First-principles data

HSE predicts that MgScGe2 in P4/mmm has a density of electronic states g(E) within roughly 0.2 eV on either side of the Fermi level of 0.384 states/eV per atom, a modulus of rigidity (Hill average) of 24.21 GPa, an aggregate Young's modulus Y (VRH) of 65.58 GPa, an elastic modulus C11 of 90.90 GPa, an elastic modulus C12 of 68.77 GPa and an elastic modulus C13 of 52.23 GPa.

HSE predicts that Sn₂Se in P6₃/mmc has a density of electronic states g(E) within roughly 0.2 eV on either side of the Fermi level of 0.373 states/eV per atom.

LDA gives WMoRu₆ in P-6m2 a density of electronic states g(E) within roughly 0.2 eV on either side of the Fermi level of 1.024 states/eV per atom.

mBEEF predicts that WRuAl in P3₁12 has a density of electronic states g(E) within roughly 0.2 eV on either side of the Fermi level of 0.609 states/eV per atom.